When monoclinic C6H8P2O4S (P2_1/m) is calculated with TASK (remark: doubtful), the effective mass of electrons is 6.50 m_e. When monoclinic Zn4SnTe4Se (Cm) is calculated with r2SCAN meta-GGA, the effective mass of electrons is 0.72 m_e. When orthorhombic MgHg2Zn3Te6 (Pmm2) (P = 4 GPa) is calculated with r2SCAN meta-GGA, the effective mass of electrons is 0.10 m_e. We ran DFT (PBEsol) on monoclinic CuZrPO5 (C2/c) and found that its effective mass of electrons is 1.44 m_e. When orthorhombic C2F3N (Cmc2_1) (P = 3 GPa) is calculated with mBEEF, the effective mass of electrons is 2.04 m_e. When Sc3BiSeS5 (P21/m) is calculated with DFT (PBEsol), the effective mass of electrons is 1.13 m_e. When orthorhombic PbSnS2 (Amm2) (-0.5% isotropic strain within the (001) plane) is calculated with HSE06 hybrid DFT, the effective mass of electrons is 0.21 m_e. We ran M11-L on rhombohedral ScHI2 (R3m) and found that its effective mass of electrons is 1.40 m_e.